Computed values

We ran r²SCAN + SOC on AgSnSeF (space group P4/nmm) and found that its energy separation of the spin-split valence bands is 0.00 meV, its spin-splitting coefficient α_VB is 0.00 eV Å, its conduction band spin-splitting energy is 0.00 meV and its spin-splitting parameter α of the conduction band is 0.00 eV Å.
We ran r²SCAN + SOC on TlBiPa2O8 (space group I-4) and found that its energy separation of the spin-split valence bands is 25 meV, its conduction band spin-splitting energy is 0.00 meV and its spin-splitting parameter α of the conduction band is 0.09 eV Å.
When CeHgF6 (space group Fm-3m) is calculated with r²SCAN + SOC, the energy separation of the spin-split valence bands is 0.00 meV, the spin-splitting coefficient α_VB is 0.00 eV Å, the conduction band spin-splitting energy is 0.00 meV and the spin-splitting parameter α of the conduction band is 0.00 eV Å.
We ran r²SCAN + SOC on Cs2SrMgI6 (space group Fm-3m) and found that its energy separation of the spin-split valence bands is 0.00 meV, its spin-splitting coefficient α_VB is 0.00 eV Å, its conduction band spin-splitting energy is 0.00 meV and its spin-splitting parameter α of the conduction band is 0.00 eV Å.
We ran r²SCAN + SOC on C8H7BrO3 (space group C2/c) and found that its energy separation of the spin-split valence bands is 0.00 meV, its spin-splitting coefficient α_VB is 0.00 eV Å, its conduction band spin-splitting energy is 0.00 meV and its spin-splitting parameter α of the conduction band is 0.00 eV Å.
We ran r²SCAN + SOC on C8H5FeNO2S (space group P21/m) and found that its energy separation of the spin-split valence bands is 0.00 meV, its spin-splitting coefficient α_VB is 0.00 eV Å, its conduction band spin-splitting energy is 0.00 meV and its spin-splitting parameter α of the conduction band is 0.00 eV Å.
We ran r²SCAN + SOC on β-Na2U2O7 and found that its energy separation of the spin-split valence bands is 0.00 meV, its spin-splitting coefficient α_VB is 0.00 eV Å, its conduction band spin-splitting energy is 0.00 meV and its spin-splitting parameter α of the conduction band is 0.00 eV Å.
When Bi6CrO12 (space group R-3) is calculated with r²SCAN + SOC, the energy separation of the spin-split valence bands is 0.00 meV, the spin-splitting coefficient α_VB is 0.00 eV Å, the conduction band spin-splitting energy is 0.00 meV and the spin-splitting parameter α of the conduction band is 0.00 eV Å.